DFT results

At the OFR2 level, CuHf2As3 (copper hafnium arsenide) in P-4m2 shows a density of states within about 0.2 eV of the Fermi level of 0.367 states/eV per atom.
At the r2SCAN meta-GGA level, YScIn intermetallic in P4/nmm shows a density of states within about 0.2 eV of the Fermi level of 1.077 states/eV per atom, a Drude plasma energy (mean over directions) of 2.316 eV, a Drude plasma energy (in the basal plane) of 2.559 eV, a Drude plasma energy (along c) of 1.732 eV, a resistivity times mean free path, ρλ (mean over directions) of 22.71 10⁻¹⁶ Ω m² and a resistivity times mean free path, ρλ (in the basal plane) of 18.96 10⁻¹⁶ Ω m².
According to AM05, Pd has a density of states within about 0.2 eV of the Fermi level of 2.197 states/eV per atom, a mean Fermi velocity of 2.977 10⁵ m/s, a Drude plasma energy (mean over directions) of 7.499 eV and a resistivity times mean free path, ρλ (mean over directions) of 4.044 10⁻¹⁶ Ω m². Experimentally, Pd (Fm-3m) has a plasma energy of 6.5 eV (crystalline, Drude fit).
According to r2SCAN+rVV10, Ti2NbAl2 in Amm2 (on the lattice of Ti2VAl2) has a density of states within about 0.2 eV of the Fermi level of 0.790 states/eV per atom.